DFT results

When the reaction Ti(CH3C(CH2)CH3)(N(CH3)2)2Cl* → Ti(N(CH3)2)2Cl* + CH3C(CH2)CH3* on Al-terminated γ-TiAl(110) is calculated with optB88-vdW//rev-vdW-DF2 (remark: this method puts whole depositions too far uphill), the reaction energy E$_{rxn}$, non-interacting separate adsorbates is -0.52 eV. When a Zn atom (bonded to 4 O at 1.91 to 2.03 Å) in a-InGaZnO$_4$ at a low density of 5.53 g/cm³ (defect-free, quenched sample 8) is calculated with LAK on r²SCAN geometries (remark: such values missed their lab check; a learned potential made the glass), the nuclear quadrupole coupling constant C_Q of ⁶⁷Zn is -16.8 MHz. We ran optB88-vdW//rev-vdW-DF2 on the reaction BH2OC(CF3)(CHC(CF3)(O))* → hfac* + BH2* on Rh(111) (hfac: hexafluoroacetylacetonate) (remark: the same calculation in rev-vdW-DF2 missed its lab check; the barrier may be far too high, as the path may not begin at the reactant's lowest pose) and found that its transition-state level on the energy profile, with the gas-phase reactant as zero is -1.59 eV. When gaseous HfCl3(NHMe)⁺ (doublet, cation of: trichloro(methylamido)hafnium) is calculated with ωB97X-D3(BJ), the centre-to-ligand Hf–Cl distance is 2.285 Å, the distance between Hf and N is 2.218 Å, the θ$_{min}$(Cl–Hf–Cl) is 115 deg, the largest Cl–Hf–Cl bond angle is 116 deg, the smallest angle between Hf–Cl and Hf–N bonds at the same Hf atom is 101 deg and the ∠(Cl–Hf–N)_max is 104 deg. We ran DFT (r2SCAN) on wolfram in Im-3m (in tension along [111], other stresses relaxed) and found that its lateral strain normal to both the tensile axis and [1-10] at 30% elongation is -7.0 %. When a short-circuited metal-ferroelectric-metal capacitor with (001)-oriented Pca21 ZrO$_2$ and RhAl(110) electrodes (8 cation planes thick, CsCl-type RhAl strained to fit the film, abrupt single-domain model, polarization counted from cubic fluorite) is calculated with LDA on r²SCAN+rVV10 geometries (remark: not checked against measurements), the out-of-plane electric field E$_z$ inside the film (negative if antiparallel to P) is 1.1 MV/cm. We ran r²SCAN+rVV10//rev-vdW-DF2 on the reaction MoH(CO)* → MoH* + CO* on Mo(110) (remark: the same calculation in rev-vdW-DF2 missed its lab check) and found that its activation energy (E$_a$) relative to the adsorbed reactant state is 0.68 eV. When Ti substituting for Sc at the Σ5 (310)[001] symmetric tilt grain boundary in L12 Al$_3$Sc (1.89 solute atoms per nm²) is calculated with r²SCAN + Landauer transport (remark: this method missed its lab check on pure metals' clean boundaries; may not be converged), the solute contribution to the specific grain boundary resistance is -0.050 fΩ m², the resistance-area product is 1.74 fΩ m², the average electron reflection coefficient is 50.1 % and the Landauer conductance per unit area is 0.2886 ×10¹⁵ S/m². We ran RPBE on the Σ13 (320)[001] symmetric tilt grain boundary in rock-salt ZrN (remark: not checked against measurements) and found that its σ$_{GB}$ (grain boundary energy) is 1.817 J/m². When the etch step (*O)2Si(OH)2 + HF(g) + HF(g) → (*O)2SiF(OH) + HF(g) + H2O(g) (HF replacing OH, with a second HF as the proton's relay) on α-quartz SiO$_2$(0001) with 9.7 OH per nm², all in geminal Si(OH)2 pairs (1.44 nm² cell) is calculated with ωB97M-V//r²SCAN+rVV10 with a CCSD(T) cluster correction (remark: r2SCAN+rVV10 missed its lab check on barriers), the forward activation barrier starting from the adsorbed reactant is 0.86 eV, the energy of the TS referenced to the separated reactants is 0.07 eV, the energy barrier of the back reaction from the adsorbed products is 1.20 eV and the overall energy barrier, desorption included (largest energy rise from any state to any later state) is 1.03 eV. We ran harmonic transition-state theory on r²SCAN+rVV10//rev-vdW-DF2 on the splitting of CH$_3$NH* into CH$_3$* and NH* on the TaSi$_2$(10-12) surface with silicon as the outermost layer (remark: the same calculation in rev-vdW-DF2 missed its lab check on barriers; the surface itself rearranges) and found that its decadic logarithm of the forward rate coefficient in s⁻¹ at 200 °C is -8.9, its decadic logarithm of the forward rate coefficient in s⁻¹ at 300 °C is -4.9, its decadic logarithm of the forward rate coefficient in s⁻¹ at 400 °C is -2.0 and its log₁₀(k_−1/s⁻¹), reverse step, per site with θ = 1 for each reacting adsorbate, T = 300 °C is -12.8. We ran PBEsol + non-self-consistent spin-orbit coupling on rescaled r²SCAN geometries on RuAl in Pm-3m (remark: not checked against measurements) and found that its bulk ballistic G/A along [111] (T = 300 K) is 1.36 ×10¹⁵ S/m². When a shorted capacitor of wurtzite AlN (0001) between O-ended IrO2(101) electrodes (8 cation planes thick, rutile IrO2 strained to fit the film, single domain, polarized from bottom to top, with one N moved from the film's outermost layer into the electrode at the top interface, one per 50 Å², neutral cell) is calculated with r²SCAN+rVV10 (remark: not checked against measurements; an electrode reconstructed; the vacancy moved or changed its form; the defect is spread over several sites), the energy with that N displaced into the electrode, relative to leaving it in place is -0.39 eV, the ΔN$_e$ (Bader, defect to bottom electrode's own atoms) is 0.03, the Bader electron transfer ΔN (defect → top-electrode atoms) is 1.46, the Bader charge of the moved N is -0.73 e and the depth of the moved N past the electrode's first metal plane is 0.83 Å. We ran HSE06+D3(BJ) on an O vacancy near the interface of amorphous HfO2 on monolayer WSe2 (5.0 Å into the amorphous HfO2 from interface 2, at a site bonded to 3 Hf) (remark: one site in one model; this method missed its lab check) and found that its 177Hf isotropic hyperfine interaction at the main spin-bearing atom, charge state +1 is 114.0 MHz. We ran CCSD(T)//PBE0-D3(BJ) on the gas-phase reaction RhHI2 → RhI + HI (remark: not checked against measurements; a ground state's spin is unsure; spin-orbit coupling is treated only roughly) and found that its enthalpy change of the reaction at 298 K is 176.6 kJ/mol. When Ti(OiPr)4 adsorbed on bare Ge(100), with buckled dimers (p(2×2)) (coverage 0.39 per nm², intact) is calculated with r²SCAN+rVV10, the shortest adsorbate–surface O–Ge distance is 1.96 Å, the largest-magnitude change in Ti-O bond length on adsorption (signed) is 0.171 Å and the largest-magnitude change in C-O bond length on adsorption (signed) is 0.061 Å. We ran ωB97X-D3(BJ) on the product complex of the gas-phase reaction Si(CH3)3(OCH3) + Si(OH)3(Si(OH)3) → Si(CH3)3(Si(OH)3) + Si(OH)3(OCH3) (singlet; second reactant: a molecular model of an oxygen vacancy, which is an Si-Si bond; surface modeled: silica) and found that its Si-O bond length (bond that breaks during the reaction) is 4.42 Å, its Mayer bond order of the Si–O bond broken in the reaction is 0.00, its Si–Si distance (breaking bond) is 4.35 Å, its Mayer bond order of the breaking Si–Si bond is 0.00, its Si–Si distance (bond formed in the reaction) is 2.33 Å and its Si–Si Mayer bond order (bond formed in the reaction) is 0.89. We ran LAK on r²SCAN geometries on an O atom (bonded to 4 In; 2.71 Å from the defect) at an O vacancy holding two H (charge 0; as two H on metals; the missing O was bonded to 3 In and 1 Zn; nearest metals In at 2.1 Å, In at 2.1 Å, In at 2.1 Å, In at 3.3 Å and In at 3.8 Å) in a-InGaZnO (In:Ga:Zn = 4:1:1) (remark: such values missed their lab check; a learned potential made the glass; includes a lasting rearrangement of the glass; the sign means little, as η is near 1) and found that its ¹⁷O quadrupole coupling constant (C_Q) is 2.25 MHz. When the reaction CHC(O)CF2O* → CHC(CF2)O* + O* on Cu(111) is calculated with RPBE//rev-vdW-DF2, the activation energy (E$_a$) relative to the adsorbed reactant state is 1.49 eV. We ran ωB97M-V//ωB97X-D3(BJ) on dissociative electron ionisation of an isolated CoF(NH$_2$) molecule into CoF⁺, neutral NH$_2$ and 2 outgoing electrons (remark: not checked against measurements) and found that its thermochemical threshold at 0 K is 12.15 eV. We ran PBEsol ΔSCF on HSE06 geometries on an In atom (bonded to 4 O at 2.03 to 2.12 Å; 3.5 Å from the defect's centre; 4.9 Å into the amorphous In3GaZn2O8 from the interface) at an O vacancy with added 2 H (charge +2; 2.0 Å into the amorphous In3GaZn2O8 from the interface) in a stack of amorphous Al2O3 on amorphous In3GaZn2O8 (remark: atoms' shifts narrowly missed their lab check; one small model of the interface; includes a wider rearrangement of the stack; the passivant doesn't stay bonded at the defect) and found that its change in the same atom's In 3d binding energy on introducing the defect is 0.89 eV, its In 3d binding-energy shift excluding final-state screening, vs. the same atom with no defect is 1.14 eV and its In 3d chemical shift due to final-state effects, relative to the same atom in the defect-free system is -0.25 eV. We ran harmonic transition-state theory on r²SCAN+rVV10//rev-vdW-DF2 on Al(N(CH$_3$)$_2$)* → Al* + N(CH$_3$)$_2$* on Al-terminated Al$_3$Ta(110) (remark: the same calculation in rev-vdW-DF2 missed its lab check on barriers) and found that its decadic logarithm of the forward rate coefficient in s⁻¹ at 200 °C is 8.8, its decadic logarithm of the forward rate coefficient in s⁻¹ at 300 °C is 9.7, its decadic logarithm of the forward rate coefficient in s⁻¹ at 400 °C is 10.3 and its log₁₀(k_−1/s⁻¹), reverse step, per site with θ = 1 for each reacting adsorbate, T = 300 °C is 6.3. We ran r²SCAN+rVV10 on H$_2$ on substrate-free graphene (coverage 0.77 per nm², intact) and found that its shortest nonbonded H···C distance between adsorbate H and surface C is 2.99 Å and its largest change in H-H bond length on adsorption is 0.002 Å. We ran ωB97M-V/SMD//B3LYP-D4 with no outer waters on [Ni(C$_2$H$_4$NO$_2$)(H$_2$O)$_4$]+ in water (octahedral, triplet, ligand bound by 1 amine N and 1 carboxyl O; ligand, in any protonation state: glycinate) and found that its net atomic charge of nickel from intrinsic atomic orbitals is 1.37 e, its intrinsic atomic orbital charge on the glycinate ligand is -0.72 e, its average IAO charge per water ligand is 0.09 e, its most positive H atomic charge (IAO) is 0.434 e and its spin population at the Ni center is 1.76. We ran PBEsol on rescaled r²SCAN geometries on a freestanding 1.24 nm (111) film of nickel disilicide in Fm-3m (12 atomic layers, both faces Si-terminated and cut 0.78 Å above the next Ni layer, with 8 F atoms/nm² adsorbed in an ordered layer on the top face, 300 K, current along [10-1]) (remark: not checked against measurements) and found that its G$_{ball}$/W is 6.91 G₀/nm, its ballistic conductance per unit cross-sectional area is 0.430 ×10¹⁵ S/m², its ballistic G/A as a fraction of the bulk value is 0.737, its conductivity relative to bulk at the same constant relaxation time is 0.652 and its G$_{bal}$/G$_{bal}$,clean along the same crystal direction is 0.825. We ran r²SCAN+rVV10 on 3-atom Co nucleus on H-terminated Si(110) (1 H per top Si) (lowest form found, including any reaction with the surface) (remark: it reacts with the surface, and a lower structure may well be missing) and found that its shortest Co-Co distance in the cluster is 2.57 Å, its shortest distance to a surface H atom is 1.61 Å, its cluster-projected net spin moment, Hirshfeld scheme is 2.8 μ_B and its cluster adhesion energy referenced to the unrelaxed gas-phase cluster in its supported shape (positive means bound) is 7.59 eV. When the gas-phase dissociative ionization e⁻ + MeNHNH2 → CH3NNH2 + H⁺ + 2 e⁻ (parent molecule: methylhydrazine) is calculated with B2GP-PLYP-D3(BJ)//ωB97X-D3(BJ) (remark: this method's mean absolute error is over its lab check's limit), the thermochemical threshold at 0 K is 16.80 eV. We ran r²SCAN+rVV10 on lanthanum- and tantalum-doped TiO$_2$ anatase (1 La and 1 Ta in place of titanium in 16 formula units) (lowest arrangement found, stress-free, space group C2) (remark: not checked against measurements) and found that its O contribution to the valence band maximum is 0.96 and its Ti weight at the conduction band minimum (CBM) is 0.96. When the formation of Ir* and F* from IrF* on the Ir(211) surface with O preadsorbed at an areal density of 11.0 nm⁻² (1.09 nm² cell) is calculated with harmonic transition-state theory on RPBE//rev-vdW-DF2 (remark: the layer rearranges into a higher form than its reference, and a lower one may exist; an adsorbed state may be short-lived; the barrier may be too high, as the path starts above the reactants' lowest state; the search may have missed a lower arrangement of the layer), the log₁₀(k_−1/s⁻¹), reverse step, per site with θ = 1 for each reacting adsorbate, T = 300 °C is 6.4. When Ti substituting for Zr in baddeleyite (zirconium oxide) (charge +1, spin 1/2, about C1 symmetry, nucleus: O with 1 Ti at 2.07 Å and 2 Zr at 2.26 to 2.30 Å, with the most spin) is calculated with hybrid DFT (HSE06) (remark: a lower, rearranged state exists), the ¹⁷O A-tensor eigenvalue of smallest magnitude is 75.4 MHz, the intermediate-magnitude principal value of the ¹⁷O hyperfine tensor is 77.0 MHz, the ¹⁷O HFC principal value A$_{ii}$ (greatest in magnitude) is -296 MHz and the core-polarization contribution to the ¹⁷O isotropic hyperfine coupling constant is 107 MHz. When the reaction Hf(NMe2)4 → HfC8H24N4(H)* (in which the surface's O-H bond parts, with what it took from the surface in brackets; Hf(NMe2)4 = tetrakis(dimethylamido)hafnium) at a full inhibitor layer of 1,2,4-triazole (bound by triazole + OH* → C2H2N3* + H2O; 4.2 per nm²), less one molecule per cell, on amorphous HfO$_2$ film surface with an areal OH density of 6.7/nm² (1.19 nm² cell, gas at 10 Pa) is calculated with transition-state theory on r²SCAN+rVV10 (remark: not checked against measurements; one patch of a glass that a learned potential made; other bonds change too; the product can fall back, so it assumes a further step that takes 1 s; with estimated vibrations), the common logarithm of the net per-site reaction rate in s⁻¹ at 150 °C, competition from other reactions ignored is 1.0, the common logarithm of the net per-site reaction rate in s⁻¹ at 250 °C, competition from other reactions ignored is -3.2 and the common logarithm of the net per-site reaction rate in s⁻¹ at 350 °C, competition from other reactions ignored is -6.0. When H at an interstitial site near the interface between HfO$_2$/SiO$_2$ and strained Si$_{0.75}$Ge$_{0.25}$(001) (in-plane lattice parameter of Si) (0.4 Å into the Si0.75Ge0.25 from interface 4, the lower (001) face of Si0.75Ge0.25 against SiO2, bonded to 2 Si at charge +1, bonded to 1 Si at charge -1) is calculated with TASK (remark: one site in one model; the same calculation in HSE06 missed its lab check), the trap energy E$_T$ − E$_V$ for the +1/-1 transition, with respect to the Si$_{0.75}$Ge$_{0.25}$ valence band is 0.23 eV.